With r2SCAN meta-GGA, we obtain for InAl2As3 in P3m1 a C33 of 139.2 GPa, a C44 of 33.74 GPa, a VRH Poisson's ratio of 0.265, a hardness (Vickers, empirical estimate) of 5.822 GPa, a vL (polycrystal) of 5.220 km s⁻¹ and a S-wave velocity of the polycrystalline material of 2.953 km s⁻¹.

Calculations on Sn2NS in P4/mmm with DFT (PBEsol) yield a C33 of 132.4 GPa, a C44 of 20.20 GPa, a VRH Poisson's ratio of 0.326, a vL (polycrystal) of 4.408 km s⁻¹, a S-wave velocity of the polycrystalline material of 2.242 km s⁻¹ and an elastic-constant Debye temperature TD of 276.3 K.

Calculations on Al₂BaO₆Zr in P4/mmm with DFT (PBEsol) yield a C33 of 354.5 GPa and a C44 of 145.6 GPa.

Calculations on θ-tantalum mononitride in P6̄m2 with DFT (PBEsol) yield a C33 of 858.6 GPa, a C44 of 255.2 GPa, a VRH Poisson's ratio of 0.215, a vL (polycrystal) of 6.817 km s⁻¹, a S-wave velocity of the polycrystalline material of 4.105 km s⁻¹ and an elastic-constant Debye temperature TD of 614.3 K.

In the lab, InP (F-43m) shows a Poisson's ratio of 0.36, a microindentation hardness of 4.3 GPa (300 K) and a transverse speed of sound of 3.1 km/s. In the lab, InP (zincblende, F-43m) shows a longitudinal speed of sound of 5.13 km/s (300 K). With AM05, we obtain for WZ indium(III) phosphide a C33 of 126.2 GPa, a C44 of 26.92 GPa, a VRH Poisson's ratio of 0.284, a hardness (Vickers, empirical estimate) of 4.858 GPa, a vL (polycrystal) of 4.781 km s⁻¹ and a S-wave velocity of the polycrystalline material of 2.626 km s⁻¹.

Calculations on Sb₂SeTe₂ in R3m with PBE+D3(BJ) yield a C33 of 53.27 GPa, a C44 of 37.44 GPa and a VRH Poisson's ratio of 0.241.

With DFT (PBEsol), we obtain for MoN₄Nb₂Ti in P3m1 a C33 of 748.6 GPa, a C44 of 235.2 GPa, a VRH Poisson's ratio of 0.236, a vL (polycrystal) of 8.882 km s⁻¹, a S-wave velocity of the polycrystalline material of 5.218 km s⁻¹ and an elastic-constant Debye temperature TD of 794.0 K.

Calculations on Ga₂Se₂Te in R3̄m with DFT-LDA yield a C33 of 35.77 GPa and a C44 of 9.88 GPa.

Calculations on B₄NbTi in P6/mmm with DFT (PBEsol) yield a C33 of 477.5 GPa, a C44 of 264.6 GPa, a VRH Poisson's ratio of 0.157, a vL (polycrystal) of 10.32 km s⁻¹, a S-wave velocity of the polycrystalline material of 6.584 km s⁻¹ and an elastic-constant Debye temperature TD of 1047 K.

With DFT (PBEsol), we obtain for AlC₂CuO₆ in R3̄ a C33 of 123.7 GPa and a C44 of 4.92 GPa.

With r2SCAN meta-GGA, we obtain for ordered PbTe₀.₅S₀.₅ in P4/mmm a C33 of 123.2 GPa, a C44 of 16.16 GPa, a VRH Poisson's ratio of 0.256, a vL (polycrystal) of 3.342 km s⁻¹, a S-wave velocity of the polycrystalline material of 1.913 km s⁻¹ and an elastic-constant Debye temperature TD of 201.2 K.

Calculations on SnGe in R-3m with DFT (PBE) yield a C33 of 84.47 GPa and a C44 of 21.99 GPa.